Computed values

Rh₂SrP₂ [P3₂21] was studied in r2SCAN+rVV10, where its ΔEf equals -1.10 eV atom⁻¹. Within HISS, Mo₂NbC₂N [Amm2] is found to have a frequency of the lowest Γ-point optical mode (negative values denote imaginary frequencies) of 267.3 cm⁻¹.